## CHNH2(ads) → CHNH(ads) + H(ads) on the Mo(321) surface
RPBE//rev-vdW-DF2 results
remark: not checked against measurements
energy change of the surface reaction, each species adsorbed on its own: -0.89 eV

## clean TiN(100) surface, reaction SiMe(NMe2)3 → SiMe(NMe2)2* + NMe2* (SiMe(NMe2)3 = tris(dimethylamino)(methyl)silane), surface cell area 1.16 nm²
optB88-vdW//r²SCAN+rVV10 results
remark: not checked against measurements
reaction energy from the separated reactants to the adsorbed products: -1.16 eV

## the reaction Ru(dmpd)* + O* → Ru(CH3C(CH)CHC(CH2)CH3)* + OH* on Ru(10-15), dmpd: 2,4-dimethylpentadienyl
RPBE//rev-vdW-DF2 results
remark: this method puts whole depositions too far uphill
energy change of the surface reaction, each species adsorbed on its own: -0.05 eV

## W (110), bare, reaction OctPO3H2 → C8H18O3P* + H* (by C-H scission; OctPO3H2 = octylphosphonic acid), surface cell area 1.48 nm²
rev-vdW-DF2//r²SCAN+rVV10 results
remark: not checked against measurements
reaction energy with the products still adsorbed and the surface annealed, referenced to the separated reactants: -2.50 eV